Simulation summary

compound, case, functional, remark, log10 of the uptake rate on Ru(0001) over that on SiO2 (150 °C), log10 of the uptake rate on Ru(0001) over that on SiO2 (250 °C), log10 of the uptake rate on Ru(0001) over that on SiO2 (350 °C)
bare Ru(0001) as against amorphous SiO2 with 4.1 × 10¹⁴ OH/cm², "initial uptake of (ethylcyclopentadienyl)(pyrrolyl)ruthenium after the inhibitor bis(dimethylamino)dimethylsilane (100 Pa; a full layer wherever it stays), P_prec = 10 Pa", transition-state theory on optB88-vdW//r2SCAN+rVV10 (no better than guessing on published processes), "r2SCAN+rVV10 missed its lab check on sticking probabilities; first steps on ideal surfaces, not a film's selectivity; one patch of a glass that a learned potential made; the slab has a lower form; this approach missed its lab check on selectivity; uptake on Ru(0001) may be too high; uptake on SiO2 is rough", -1.0, -1.9, -2.4